Crystal  Symmetry  System  Theory  Remark  Result
RuTi  Pm-3m  vacancy-assisted Mo migration, substitutional on the Ti site, paired with V_Ti  optB86b-vdW on r2SCAN geometries  not checked against measurements; activation energies built on it missed their lab check  migration barrier (in all three dimensions) 3.09 eV; top of the highest hop in which the guest moves (above the lowest guest-vacancy pair) 3.09 eV
diamond cubic silicon  Fd-3m  vanadium on a lattice site, charge state -1, 2 unpaired electrons  DFT-PBEsol  from a small supercell, whose images affect the defect strongly  on-site force constant of V (in any direction) 11.8 eV/Å²